Calculations on a neutral missing Ta atom in hexagonal Se2 Sn1 Ta1 (space group P63/mmc, No. 194) (32-atom supercell, referenced to the pure elements) with DFT-PBEsol yield a formation energy of 3.9 eV.
With PET-OMat-S (machine-learned potential), we obtain for a neutral missing Sc atom (site 3 of 5) in tetragonal Al3 Sc12 Zr1 (space group P4/mmm, No. 123) (32-atom supercell, referenced to the pure elements) a formation energy of 1.6 eV.
Calculations on a neutral missing As atom in orthorhombic Al1 As2 Na3 (space group Ibam, No. 72) (48-atom supercell, referenced to the pure elements) with DFT-r2SCAN yield a formation energy of 3.2 eV.
With DFT (LDA), we obtain for neutral antisite Te on the I sublattice in rhombohedral H1 Hf1 I1 Te1 (space group R3m, No. 160) (28-atom supercell, referenced to the pure elements) (remark: doubtful: it includes the strain energy of another functional's geometry) a formation energy of 1.4 eV.
Calculations on a neutral Cl vacancy (site 1 of 2) in Cs2IrFCl5 (space group I4mm) (36-atom cell, from the pure elements) with SevenNet-l3i5 (machine-learned potential) yield a formation energy of 1.7 eV.
Calculations on a neutral missing Si atom (next to 8 Mo and 2 Ta) in monoclinic Mo4 Si3 Ta1 (space group C2/c, No. 15) (32-atom supercell, referenced to the pure elements) with DFT-PBEsol yield a formation energy of 3.3 eV.
Calculations on a neutral missing As atom (site 1 of 2) in monoclinic Al6 As2 P3 Sb1 (space group Cm, No. 8) (36-atom supercell, referenced to the pure elements) with SevenNet-0 (machine-learned potential) yield a formation energy of 2.9 eV.
With DFT (LDA), we obtain for neutral antisite Zn on the Te sublattice (site 2 of 4) in rhombohedral Hg1 Te6 Zn5 (space group R3, No. 146) (24-atom supercell, referenced to the pure elements) (remark: doubtful: it includes the strain energy of another functional's geometry) a formation energy of 3.7 eV.
Calculations on neutral antisite Pt on the Ge sublattice (site 1 of 4) in monoclinic Ge5 Ni4 Pt4 Si3 (space group Cm, No. 8) (32-atom supercell, referenced to the pure elements) with DFT-r2SCAN yield a formation energy of 0.6 eV.
With DFT-HSE06, we obtain for neutral antisite Pt on the Y sublattice in orthorhombic Pt1 Rh1 Y1 (space group Imma, No. 74) (36-atom supercell, referenced to the pure elements) (remark: doubtful: it includes the strain energy of another functional's geometry) a formation energy of 1.3 eV.
With DFT-PBEsol, we obtain for a neutral missing Pt atom (next to 4 Mg and 8 Pt) in tetragonal Bi1 Mg1 Pt6 (space group P4/mmm, No. 123) (32-atom supercell, referenced to the pure elements) a formation energy of 1.9 eV.
With r2SCAN+D3(BJ), we obtain for a neutral missing Zn atom (next to 4 Al and 8 Zn) in monoclinic Al1 Zn7 (space group C2/m, No. 12) (32-atom supercell, Al-rich conditions) (remark: doubtful) a formation energy of 0.4 eV.